Simulation summary

| compound | symmetry | case | functional | result |
|---|---|---|---|---|
| Bi3SbSeTe5 | No. 6 | +1% isotropic strain within the (001) plane | HSE06+D3 | longest distance from Sb to its first shell of neighbours 3.185 Å; strain normal to the (001) plane -1.119 % |
| Sc5Sb | Cmmm | at 2 GPa | r²SCAN | longest distance from Sb to its first shell of neighbours 3.270 Å; change in volume -2.912 % |
| Al2B4As3PSb2 | No. 8 | uniaxial strain ∥ [010]: +1.5% | HSE06 | longest distance from Sb to its first shell of neighbours 2.277 Å; mean transverse strain -0.260 % |
| In3Ga3PSb5 | Pmm2 | -2.4% biaxial strain in the (001) plane | r²SCAN | longest distance from Sb to its first shell of neighbours 3.858 Å; strain normal to the (001) plane 6.449 % |
| La5P4Sb | C2/m | -1% biaxial strain in the (001) plane | GGA-PBEsol | longest distance from Sb to its first shell of neighbours 3.147 Å; strain normal to the (001) plane 0.731 % |
| Pb4Sb6S13 | P1 | at 1.5 GPa | r²SCAN+rVV10 | longest distance from Sb to its first shell of neighbours 3.364 Å; change in volume -3.751 % |
| InSb | Cmcm | at 1 GPa | r²SCAN | longest distance from Sb to its first shell of neighbours 3.963 Å; change in volume -2.388 % |
| AuSbSe | No. 12 | 6 GPa | r²SCAN | longest distance from Sb to its first shell of neighbours 2.848 Å; change in volume -10.55 % |
| MoPSb | No. 36 | - | r²SCAN | longest distance from Sb to its first shell of neighbours 2.809 Å |
| BaSbH | No. 1 | +3% isotropic strain within the (010) plane | GGA-PBEsol | longest distance from Sb to its first shell of neighbours 2.952 Å; strain normal to the (010) plane -2.464 % |
| GeSb2SeTe3 | Pm | -3% biaxial strain in the (001) plane | rev-vdW-DF2 | longest distance from Sb to its first shell of neighbours 3.172 Å; strain normal to the (001) plane 3.443 % |
| KNi2Sb2P2 | No. 71 | - | r²SCAN | longest distance from Sb to its first shell of neighbours 2.598 Å |